Simulation summary

crystal  symmetry  system  functional  remark  result
cubic NiSi2  Fm-3m  silver diffusion via vacancies, starting from Ag on Ni's site and a vacancy of Ni, whose lowest pair has Ag moved to Si's site, rich limits set by the pure elements or spontaneous vacancies, ignoring other compounds  optB86b-vdW on r2SCAN geometries  the same calculation in r2SCAN missed its lab check; an upper bound; diffusion in real samples may be far faster  diffusion activation energy at the equilibrium vacancy concentration under Ni-rich conditions 4.51 eV; diffusion activation energy at the equilibrium vacancy concentration under Si-rich conditions 3.52 eV
orthorhombic IrSi  Pnma  titanium diffusion via vacancies, on Ir's site, paired with a vacancy of Ir, axes b < a < c, rich limits set by the pure elements or spontaneous vacancies, ignoring other compounds  PBEsol on r2SCAN geometries  the same calculation in r2SCAN missed its lab check; an upper bound; diffusion in real samples may be far faster  diffusion activation energy at the equilibrium vacancy concentration under Ir-rich conditions 4.86 eV; diffusion activation energy at the equilibrium vacancy concentration under Si-rich conditions 3.41 eV
tetragonal IrO2  P42/mnm  magnesium diffusion via vacancies, on Ir's site, paired with a vacancy of Ir, rich limits set by the pure elements or spontaneous vacancies, ignoring other compounds  optB86b-vdW on r2SCAN geometries  the same calculation in r2SCAN missed its lab check; a structure wasn't relaxed in its final electronic state; diffusion in real samples may be far faster  diffusion activation energy at the equilibrium vacancy concentration under Ir-rich conditions 7.90 eV; diffusion activation energy at the equilibrium vacancy concentration under O-rich conditions 5.06 eV
RuSi  Pm-3m  Cr migration by the vacancy mechanism, on Si's site, paired with a vacancy of Si, rich limits set by the pure elements or spontaneous vacancies, ignoring other compounds  optB86b-vdW on r2SCAN geometries  the same calculation in r2SCAN missed its lab check; diffusion in real samples may be far faster  diffusion activation energy at the equilibrium vacancy concentration under Ru-rich conditions 3.59 eV; diffusion activation energy at the equilibrium vacancy concentration under Si-rich conditions 4.19 eV
orthorhombic RhSi  Pnma  iridium diffusion via vacancies, on Rh's site, paired with a vacancy of Rh, axes b < a < c, rich limits set by the pure elements or spontaneous vacancies, ignoring other compounds  r2SCAN  this method missed its lab check; diffusion in real samples may be far faster  diffusion activation energy at the equilibrium vacancy concentration under Rh-rich conditions 5.88 eV; diffusion activation energy at the equilibrium vacancy concentration under Si-rich conditions 4.19 eV
trigonal Al3Ni2  P-3m1  lanthanum diffusion via vacancies, on Al's site, paired with a vacancy of Al, rich limits set by the pure elements or spontaneous vacancies, ignoring other compounds  r2SCAN  this method missed its lab check; diffusion in real samples may be far faster  diffusion activation energy at the equilibrium vacancy concentration under Ni-rich conditions 1.93 eV; diffusion activation energy at the equilibrium vacancy concentration under Al-rich conditions 2.99 eV
Ag  Fm-3m  Ca migration by the vacancy mechanism, on Ag's site, paired with a vacancy of Ag  PBEsol on r2SCAN geometries  the same calculation in r2SCAN missed its lab check on differences between solutes  activation energy of diffusion with equilibrium vacancies 1.48 eV; extrinsic diffusion activation energy (fixed vacancy concentration) 0.49 eV
cubic AlMo3  Pm-3n  indium diffusion via vacancies, on Mo's site, paired with a vacancy of Mo, rich limits set by the pure elements or spontaneous vacancies, ignoring other compounds  optB86b-vdW on r2SCAN geometries  the same calculation in r2SCAN missed its lab check; an upper bound; diffusion in real samples may be far faster  diffusion activation energy at the equilibrium vacancy concentration under Mo-rich conditions 5.54 eV; diffusion activation energy at the equilibrium vacancy concentration under Al-rich conditions 5.23 eV
tetragonal Ti2CN  I41/amd  diffusion of titanium-site yttrium via titanium vacancies, an ordered alloy  r2SCAN  this method missed its lab check; diffusion in real samples may be far faster  activation energy of diffusion with equilibrium vacancies, referenced to bulk Ti 9.88 eV
Mo2C  Pbcn  Cd migration by the vacancy mechanism, on Mo's site, paired with a vacancy of Mo, axes a < c < b, rich limits set by the pure elements or spontaneous vacancies, ignoring other compounds  optB86b-vdW on r2SCAN geometries  the same calculation in r2SCAN missed its lab check; diffusion in real samples may be far faster  diffusion activation energy at the equilibrium vacancy concentration under Mo-rich conditions 5.24 eV; diffusion activation energy at the equilibrium vacancy concentration under C-rich conditions 4.96 eV
NbAl3  I4/mmm  Au migration by the vacancy mechanism, on Al's site, paired with a vacancy of Al, rich limits set by the pure elements or spontaneous vacancies, ignoring other compounds  RPBE on r2SCAN geometries  the same calculation in r2SCAN missed its lab check; diffusion in real samples may be far faster  diffusion activation energy at the equilibrium vacancy concentration under Nb-rich conditions 3.12 eV; diffusion activation energy at the equilibrium vacancy concentration under Al-rich conditions 3.68 eV
orthorhombic TiSi2  Cmcm  silver diffusion via vacancies, on Si's site, paired with a vacancy of Si, axes a < c < b, rich limits set by the pure elements or spontaneous vacancies, ignoring other compounds  optB86b-vdW on r2SCAN geometries  the same calculation in r2SCAN missed its lab check; diffusion in real samples may be far faster  diffusion activation energy at the equilibrium vacancy concentration under Ti-rich conditions 0.84 eV; diffusion activation energy at the equilibrium vacancy concentration under Si-rich conditions 1.69 eV
TaC  Fm-3m  Ir migration by the vacancy mechanism, on C's site, paired with a vacancy of C, rich limits set by the pure elements or spontaneous vacancies, ignoring other compounds  optB86b-vdW on r2SCAN geometries  the same calculation in r2SCAN missed its lab check; diffusion in real samples may be far faster  diffusion activation energy at the equilibrium vacancy concentration under Ta-rich conditions 2.90 eV; diffusion activation energy at the equilibrium vacancy concentration under C-rich conditions 3.49 eV
cubic AlRh  Pm-3m  ruthenium diffusion via vacancies, starting from Ru on Al's site and a vacancy of Al, whose lowest pair has Ru moved to Rh's site, rich limits set by the pure elements or spontaneous vacancies, ignoring other compounds  optB86b-vdW on r2SCAN geometries  the same calculation in r2SCAN missed its lab check; an upper bound; diffusion in real samples may be far faster  diffusion activation energy at the equilibrium vacancy concentration under Rh-rich conditions 1.92 eV; diffusion activation energy at the equilibrium vacancy concentration under Al-rich conditions 3.65 eV
tetragonal Al2Cu  I4/mcm  cadmium diffusion via vacancies, on Al's site, paired with a vacancy of Al, rich limits set by the pure elements or spontaneous vacancies, ignoring other compounds  r2SCAN  this method missed its lab check; an upper bound; diffusion in real samples may be far faster  diffusion activation energy at the equilibrium vacancy concentration under Cu-rich conditions 1.58 eV; diffusion activation energy at the equilibrium vacancy concentration under Al-rich conditions 1.82 eV
ZrSi2  Cmcm  V migration by the vacancy mechanism, on Zr's site, paired with a vacancy of Zr, axes c < a < b, rich limits set by the pure elements or spontaneous vacancies, ignoring other compounds  PBEsol on r2SCAN geometries  the same calculation in r2SCAN missed its lab check; an upper bound; diffusion in real samples may be far faster  diffusion activation energy at the equilibrium vacancy concentration under Zr-rich conditions 8.07 eV; diffusion activation energy at the equilibrium vacancy concentration under Si-rich conditions 5.79 eV